Q: What does r2SCAN meta-GGA give for Cu3Mg (Pm-3m, cubic)?
A: The lowest ω_opt(Γ) (< 0 if imaginary) is 160.7 cm^-1.

Q: What does HSE06 hybrid DFT give for Zr2NbCo2 (Immm, orthorhombic)?
A: The V/N is 16.6 Å³/atom.

Task: estimate the HSE06 hybrid DFT result for SrCd2F6 (C2/m, monoclinic).
Answer: ΔHf -2.87 eV atom⁻¹

Task: estimate the DFT-LDA result for Sc2VAsO8 (I-4, tetragonal).
Answer: calculated direct band gap 2.660 eV

Task: estimate the r2SCAN meta-GGA result for ordered RbMg0.5Cd0.5F3 (Fm-3m, cubic) ((001) in-plane biaxial strain of -2%).
Answer: V/N 14.7 Å³/atom

Task: estimate the MACE-MPA-0 (machine-learned potential) result for TiRuCu (I4mm, tetragonal) (remark: without LO-TO splitting).
Answer: highest Γ-point phonon frequency 226 cm^-1

Q: What does DFT (PBEsol) give for rock-salt LuBi (Fm-3m, cubic) (-1% axial strain in the [001] direction) (remark: without LO-TO splitting)?
A: The highest Γ-point phonon frequency is 129 cm^-1.

Q: What does MS2 give for CaHfN2 (P4/nmm, tetragonal) (remark: doubtful)?
A: The CBM effective mass is 0.35 m₀.

Task: estimate the MEAM (force field) result for MnFe6Co (P4/mmm, tetragonal) (-0.75% axial strain in the [001] direction).
Answer: V/N 11.7 Å³/atom

Task: estimate the PET-OMat-S (machine-learned potential) result for Ti2CuAl (Pmmm, orthorhombic) ((001) in-plane biaxial strain of +1.5%).
Answer: V/N 15.5 Å³/atom

Q: What does SevenNet-l3i5 (machine-learned potential) give for LiSr2CuO4 (P4/mmm, tetragonal)?
A: The elastic stiffness constant C44 is 40.75 GPa, the Voigt-Reuss-Hill Poisson ratio ν_VRH is 0.238, the aggregate compressional wave velocity VP is 5.599 km/s, the aggregate shear-wave velocity VS is 3.282 km/s and the θD from the mean sound velocity is 455.1 K.

Q: What does r2SCAN meta-GGA give for Y4P3Bi (Pm-3m) (at 2 GPa)?
A: The reflectivity R(λ = 589 nm) is 36.17 %, the refractive index at 589 nm is 3.235, the k (589 nm) is 1.529, the refractive index at 193 nm is 1.698 and the k (193 nm) is 2.083.

Q: What does r2SCAN meta-GGA give for In5AlP5Sb (Pmm2, orthorhombic) (+2% axial strain in the [100] direction)?
A: The lattice parameter a is 4.282 Å, the b-axis lattice constant is 4.198 Å, the cell parameter along the c axis is 17.60 Å, the ρ_calc is 4.608 g/cm3, the average nearest-neighbor distance is 2.549 Å and the minimum distance from Al to its nearest neighbors is 2.425 Å.

Task: estimate the CHGNet 0.3.0 (machine-learned potential) result for Ni5Cu3In4 (P3m1) (at 4 GPa).
Answer: V/N 14.0 Å³/atom

Q: What does r2SCAN meta-GGA give for CsPH (P1, triclinic)?
A: The V/N is 32.7 Å³/atom.

Q: What does DFT (PBEsol) give for Cr3NbTi2N6 (P3m1, trigonal)?
A: The magnetization M is 0.57 μB per atom.

Q: What does r2SCAN meta-GGA give for ordered Zr5Cu2In0.5Ga0.5 (Cmmm, orthorhombic) (15 GPa)?
A: The V/N is 17.2 Å³/atom.

Task: estimate the optB88-vdW result for ordered Hf0.75Zr0.25O2 (P-4m2, tetragonal) (-3% biaxial strain in (110), no Poisson relaxation).
Answer: calculated direct band gap 4.166 eV

Task: estimate the DFT (PBEsol) result for hexagonal Tb2O3 ((0001) in-plane biaxial strain of -1%).
Answer: lattice parameter a 3.632 Å and minimum distance from Tb to its nearest neighbors 2.192 Å

Task: estimate the r2SCAN meta-GGA result for Pb2MgSnS4 (Pmm2, orthorhombic).
Answer: ρ_calc 5.933 g/cm3, average nearest-neighbor distance 2.782 Å, lattice parameter a 4.006 Å, b-axis lattice constant 5.814 Å, cell parameter along the c axis 8.239 Å and Mg-site bond length averaged over the 6 nearest neighbours 2.757 Å

Q: What does r2SCAN meta-GGA give for CdGa4Sb4Se (R3m, rhombohedral)?
A: The ΔHf is -0.32 eV atom⁻¹.

Q: What does DFT (PBEsol) give for Al2ZnSnN4 (Pm, monoclinic)?
A: The V/N is 11.9 Å³/atom.

Task: estimate the r2SCAN meta-GGA result for InCuGa2Te4 (I-42m).
Answer: V/N 31.4 Å³/atom

Task: estimate the r2SCAN meta-GGA result for ScHfAu4Si2 (Amm2, orthorhombic) ((001) in-plane biaxial strain of -1.6%).
Answer: V/N 17.2 Å³/atom